Simulation summary

According to WC, the (11-20) surface of MgZnO2 (P3m1) (8.2 Å film) has an electron affinity of 3.38 eV.

According to GGA-PBE, the (11-20) surface of SnSi3 (R3m) (12.2 Å film, hydrogen-capped) has an electron affinity of 3.63 eV.

At the r²SCAN level, a (110) film of BP (about 8 Å thick) shows an electron affinity of 5.11 eV.

At the HSE level, a 2D form of orthorhombic Cu₂WS₂Se₂ (Cmm2, #35) (1-layer slab) (remark: doubtful) shows an electron affinity of 4.00 eV.

At the LDA level, the (010) monoclinic Zn₂SSe surface (Cm, #8) (thickness t = 7.8 Å) shows an electron affinity of 3.45 eV.

According to PBE+D3, the (112̄0) rhombohedral Si₂GeSn surface (R3m, #160) (d_slab = 8.3 Å, hydrogen termination) has an electron affinity of 3.28 eV.

According to GGA-PBEsol, the (010) m-HfO₂ surface (thickness t = 7.7 Å) has an electron affinity of 1.76 eV. In experiments on HfO2 (phase not stated), the electron affinity is 2.7 eV.

At the GGA-PBEsol level, the (101̄0) hexagonal InAlO₃ surface (P6₃/mmc, #194) (thickness t = 11.3 Å) shows an electron affinity of 4.29 eV.

At the PW91 level, a 2D form of MoTe₂ shows an electron affinity of 3.86 eV.

At the r²SCAN level, the (11-20) surface of InAlPSb (R3m) (6.3 Å film) shows an electron affinity of 4.87 eV.

At the r²SCAN level, the (010) orthorhombic Sc₄AlN₅ surface (Immm, #71) (thickness t = 4.4 Å) shows an electron affinity of 2.43 eV.

According to r2SCAN+D3(BJ), a sheet of CdCl2 (R-3m) (1 layer) has an electron affinity of 3.66 eV.

According to LDA, a 2D form of trigonal HfSSe (P3m1, #156) (5 layers thick) (remark: doubtful) has an electron affinity of 5.37 eV.

At the GGA-PBEsol level, the (11-20) surface of Al2AsSb (P3m1) (4.2 Å film) shows an electron affinity of 3.83 eV.

According to GGA-PBE, the (110) zinc-blende CdO surface (thickness t = 10.9 Å) has an electron affinity of 5.23 eV.

At the GGA-PBEsol level, the (010) monoclinic AlB₂N₃ surface (Cc, #9) (thickness t = 12.1 Å) shows an electron affinity of 2.90 eV.